Sn for Si in plane 1 (site 1, with 2 Ge and 2 Si as neighbours) at a contact of amorphous Ti0.50(Si,Ge)0.50 on Si0.5Ge0.5, sample 13 / DFT-r2SCAN / extra volume due to the impurity atom 8.08 Å³ / residual energy after dopant removal 0.00079 eV / unsigned residual change in volume following dopant removal 0.032 Å³
Ar hopping along Si⁰-Si³⁺-O at a thick Si(001)/SiO2 interface, model F (entry 7: Si-Si 2.35 Å, Si-O-Si 131°) / HSE06 (VASP, on relaxed structures) / ΔE_f referenced to the same atom in the Si crystal -5.88 eV